LAK on r²SCAN geometries run on 3C-SiC (F-43m) with Pb on 6.25% of the C sites (3.0×10²¹ cm⁻³), periodic array of neutral dopants, at the undoped r2SCAN lattice, no spin-orbit coupling (remark: not checked against measurements; the doped cell is a semimetal; the conduction band edge is ill-defined) finished: shift with doping of the lowest-lying state of the split conduction band minimum (CBM) = -1.104 eV, unfolded spectral weight of the lowest component of the split conduction band minimum = 29 %, shift of the second-lowest split CBM level upon doping = 0.275 eV, spectral weight of the second-lowest CBM-derived level = 62 %
r2SCAN run on F-43m SiGe host with vanadium incorporated at 3.12% of the silicon lattice positions (7.3×10²⁰ cm⁻³), ordered alloy, periodically repeated neutral dopants, lattice constants fixed at the undoped r2SCAN values, no SOC (remark: not checked against measurements) finished: ΔE on doping (lowest sublevel of the split CB edge, majority spin) = 0.036 eV, spectral weight of the lowest CBM-derived majority-spin level = 78 %, 2nd-lowest majority-spin CBM sublevel shift (doped minus undoped) = 0.485 eV, second-lowest split CB-edge level spectral weight, majority spin = 10 %
TASK on r²SCAN geometries run on BAs:Mg (F-43m, [Mg] = 1.1×10²¹ cm⁻³, 3.12% of the B sublattice), without spin-orbit coupling, periodic arrangement of neutral dopant atoms, undoped bulk r2SCAN cell dimensions (remark: not checked against measurements) finished: shift with doping of the lowest-lying state of the split conduction band minimum (CBM) = 0.072 eV, unfolded spectral weight of the lowest component of the split conduction band minimum = 84 %, shift of the second-lowest split CBM level upon doping = 0.137 eV, spectral weight of the second-lowest CBM-derived level = 10 %
r2SCAN run on germanium (space group Fd-3m) substitutionally doped with vanadium to 3.4×10²⁰ atoms/cm³ (0.781 atomic percent), periodic neutral impurities, r2SCAN lattice of the undoped host, spin-orbit coupling neglected, conduction band minimum taken at the L point (remark: not checked against measurements) finished: shift upon doping of the lowest component of the split minority-spin CBM = 0.033 eV, share of the minority-spin CBM spectral weight carried by the lowest split level = 72 %, energy shift on doping of the second-lowest component of the split conduction band minimum in the minority-spin channel = 0.126 eV, minority-spin spectral weight of the second-lowest level of the split conduction band edge = 16 %
HSE06 on r²SCAN geometries run on monoclinic β polymorph of Ga₂O₃ (C2/m) with Ga-site Te doping (site fraction 4.17%, dopant density 1.6×10²¹/cm³), neutral impurity under periodic boundary conditions, site surrounded by 6 O, site-symmetry group m (Cs), cell held at the undoped r2SCAN lattice, without spin-orbit coupling (remark: not checked against measurements; another form is close in energy, and other methods may prefer it; the conduction band edge is ill-defined) finished: shift upon doping of the lowest component of the split minority-spin CBM = -2.855 eV, share of the minority-spin CBM spectral weight carried by the lowest split level = 19 %, energy shift on doping of the second-lowest component of the split conduction band minimum in the minority-spin channel = 0.361 eV, minority-spin spectral weight of the second-lowest level of the split conduction band edge = 78 %
TASK on r²SCAN geometries run on diamond (Fd-3m) with Sb on 1.56% of the C sites (2.8×10²¹ cm⁻³), periodic array of neutral dopants, at the undoped r2SCAN lattice, no spin-orbit coupling (remark: not checked against measurements) finished: shift with doping of the lowest-lying state of the split conduction band minimum (CBM) = -0.304 eV, unfolded spectral weight of the lowest component of the split conduction band minimum = 48 %, shift of the second-lowest split CBM level upon doping = -0.061 eV, spectral weight of the second-lowest CBM-derived level = 47 %
LAK on r²SCAN geometries run on O-doped GaAlAs₂ (P-4m2, 1.4×10²¹ cm⁻³, 6.25% of As sites substituted), ordered alloy, periodic array of neutral dopants, at the undoped r2SCAN lattice, site symmetry mm2, no spin-orbit coupling (remark: not checked against measurements; another form is close in energy, and other methods may prefer it; the conduction band edge is ill-defined) finished: ΔE on doping (lowest sublevel of the split CB edge, majority spin) = -1.283 eV, spectral weight of the lowest CBM-derived majority-spin level = 18 %, 2nd-lowest majority-spin CBM sublevel shift (doped minus undoped) = -0.340 eV, second-lowest split CB-edge level spectral weight, majority spin = 21 %, doping-induced energy shift of the 3rd-lowest sublevel of the split conduction band edge, majority spin = 0.352 eV, spectral weight of level 3 (third-lowest in energy) of the split conduction band edge, majority spin = 26 %
HSE06 on r²SCAN geometries run on InGaZnO4 (R3m) with I on 6.25% of the O sites (3.1×10²¹ cm⁻³), crystal with Ga and Zn in separate layers, periodic array of neutral dopants, site beside 1 Ga and 3 Zn, at the undoped r2SCAN lattice, no spin-orbit coupling (remark: not checked against measurements; the structure may be peculiar to so small a cell; its carriers are neither clearly free nor bound; the conduction band edge is ill-defined) finished: shift with doping of the lowest-lying state of the split conduction band minimum (CBM) = -0.510 eV, unfolded spectral weight of the lowest component of the split conduction band minimum = 78 %, shift of the second-lowest split CBM level upon doping = 2.225 eV, spectral weight of the second-lowest CBM-derived level = 11 %